Computed values

| Crystal | Space group | Case | Method | Calculated bandgap energy [eV] |
|---|---|---|---|---|
| BiRb$_{6}$As | No. 123 | pressurized to 4.5 GPa | PBEsol | 0.60 |